First-principles data

[PBEsol] NiCu5Al4 (Cm), (010) surface, 8.1 Å film: workfunction = 4.71 eV
[DD-RSH-CAM] 2H-gallium monosulfide, indium on the sulfur site, substituted fraction x = 1/16 (remark: doubtful): total spin moment m_s of the cell = 0.500 μ_B, maximum local spin moment = 0.043 μ_B
[r2SCAN] RhPd₇ (Fm3̄m, cubic), neutral boron interstitial defect, supercell of 32 atoms: density of states within about 0.4 eV of the Fermi energy = 1.492 states/eV per atom
[r2SCAN] MgZr5In6 (P-1), Hf substituting for Zr (next to 8 In, 1 Mg and 3 Zr), 1 in 10: substitution energy = 0.40 eV
[r2SCAN] Cs₂As₃ (Fmmm, orthorhombic), neutral interstitial arsenic, supercell of 30 atoms: total spin moment m_s of the cell = 1 μ_B, maximum local spin moment = 0.141 μ_B
[PBEsol] Au₂Cu₃ (R3̄m, rhombohedral): atomic volume = 14.6 Å3/atom
[r2SCAN] Zr₂W₂C₃ (R3̄m, rhombohedral): ΔH_f = -0.60 eV per atom
[LDA] Ag₂GaAl₆ (C2/m, monoclinic), neutral carbon interstitial defect, 27-atom supercell, referenced to the pure elements (remark: doubtful: it includes the strain energy of another functional's geometry): formation energy E_f = 1.38 eV